{"formula": "WMoS2Se2", "sg": "Pm, no. 6", "xc": "PBE+D3(BJ)", "lattice constant a [Å]": 5.565, "lattice constant b [Å]": 3.216, "lattice constant c [Å]": 12.48, "β of the conventional cell [°]": 90.47}
{"formula": "wurtzite GaSb", "sg": "P63mc", "experimental value": "GaSb (zincblende, F-43m): density 5.62 g/cm³", "xc": "DFT-PBEsol", "lattice constant a [Å]": 4.299, "lattice constant c [Å]": 7.086, "density [g/cm³]": 5.606, "mean distance to the nearest neighbour [Å]": 2.638, "shortest distance between two atoms [Å]": 2.638}
{"formula": "Fe2InSb", "sg": "P-6m2", "xc": "DFT-PBEsol", "lattice constant a [Å]": 5.234, "lattice constant c [Å]": 8.754}
{"formula": "ferroelectric lithium tantalate", "sg": "R3c, no. 161", "experimental value": "a = 5.154, c = 13.784 Å (rhombohedral R3c)", "xc": "DFT-PBEsol", "lattice constant a [Å]": 5.140, "lattice constant c [Å]": 13.77}